Simulation summary

We ran DFT (r2SCAN) on KCd2Zn2As2P (space group R-3m) and found that its abs(C_Q) for As is 15.0 MHz, its highest As NQR frequency is 7.51 MHz, its main component V_zz of the EFG tensor at P is -1.10 ×10²¹ V/m² and its EFG asymmetry parameter η at the P site is 0.00.

When BiOF (space group No. 14) is calculated with DFT (r2SCAN), the abs(C_Q) for O is 3.93 MHz, the highest O NQR frequency is 1.18 MHz, the main component V_zz of the EFG tensor at F is -2.94 ×10²¹ V/m² and the EFG asymmetry parameter η at the F site is 0.86.

We ran DFT (r2SCAN) on CoNi (space group R-3m) and found that its abs(C_Q) for Ni is 0.245 MHz and its highest Ni NQR frequency is 0.122 MHz.

We ran r²SCAN+U on CaMnAmTiO6 (space group Pc) and found that its abs(C_Q) for Mn is 40.9 MHz, its highest Mn NQR frequency is 11.3 MHz, its main component V_zz of the EFG tensor at Ti is -4.14 ×10²¹ V/m², its EFG asymmetry parameter η at the Ti site is 0.18, its abs(C_Q) for Ti is 24.7 MHz and its highest Ti NQR frequency is 5.29 MHz.

We ran DFT (r2SCAN) on ScNiC (space group P42/mmc) and found that its abs(C_Q) for Ni is 19.7 MHz, its highest Ni NQR frequency is 10.2 MHz, its main component V_zz of the EFG tensor at C is -2.61 ×10²¹ V/m² and its EFG asymmetry parameter η at the C site is 0.10.

We ran DFT (r2SCAN) on CsNdO2 (space group No. 194) and found that its abs(C_Q) for O is 0.297 MHz and its highest O NQR frequency is 0.089 MHz.

When CuTi2Se4 (space group No. 12) is calculated with DFT (r2SCAN), the abs(C_Q) for Ti is 10.6 MHz and the highest Ti NQR frequency is 2.26 MHz.

We ran DFT (r2SCAN) on Mg2Nb2O7 (space group No. 12) and found that its abs(C_Q) for Nb is 27.0 MHz and its highest Nb NQR frequency is 4.13 MHz.